First-principles data

At the transition-state theory on rev-vdW-DF2//r2SCAN+rVV10 (no better than guessing on published processes) level, the initial uptake of Co(CO)3(NO) with no inhibitor on bare Cu(111) versus methylated amorphous SiO2 (a model of SiOCH), with 2.8 Si-CH3 and 1.4 OH per nm² (precursor at 10 Pa) (remark: this method missed its lab check on sticking probabilities; first steps on ideal surfaces, not a film's selectivity; one patch of a glass that a learned potential made; the limits are for a further step that takes 1 s or no time; the slab may have a lower form; this approach missed its lab check on selectivity) shows a lower limit of log10 of the uptake rate on Cu(111) over that on SiOCH (150 °C) of 12.8, a lower limit of log10 of the uptake rate on Cu(111) over that on SiOCH (250 °C) of 7.8, a lower limit of log10 of the uptake rate on Cu(111) over that on SiOCH (350 °C) of 4.6, a upper limit of log10 of the uptake rate on Cu(111) over that on SiOCH (150 °C) of 16.5, a upper limit of log10 of the uptake rate on Cu(111) over that on SiOCH (250 °C) of 13.4 and a upper limit of log10 of the uptake rate on Cu(111) over that on SiOCH (350 °C) of 11.2.